compound, symmetry, case, method, remark, result
rhombohedral SnSi6Ge7, No. 146, -, SCAN, -, mh* (harmonic average over directions) 0.143 m0
SiGe, R3m, -, r2SCAN meta-GGA, -, mh* (harmonic average over directions) 0.190 m0
orthorhombic ordered Ga0.4Al0.6Sb, No. 44, -2.25% isotropic strain within the (100) plane, DFT-LDA, -, mh* (harmonic average over directions) 0.128 m0
cubic ScBSF4, No. 216, -, DFT (PBEsol), -, mh* (harmonic average over directions) 1.515 m0
monoclinic Al4Ba2AsP3, No. 4, -1% [100] uniaxial strain, DFT (PBE), -, mh* (harmonic average over directions) 0.685 m0; E(ε) − E(0) 0.443 meV atom⁻¹; uniaxial normal stress (compression negative) -0.556 GPa
GaPSe4, I-4, "-3.6% biaxial strain in the (001) plane, other dimensions held", DFT (PBE), -, mh* (harmonic average over directions) 0.606 m0; E(ε) − E(0) 8.417 meV atom⁻¹; direction-averaged in-plane stress σip (positive for tension) -1.406 GPa
trigonal ZnSrSe2, No. 156, at 0.5 GPa, DFT-LDA, doubtful, mh* (harmonic average over directions) 1.931 m0
sodalite-type C4A3, -, -, DFT (PBE), doubtful, mh* (harmonic average over directions) 7.180 m0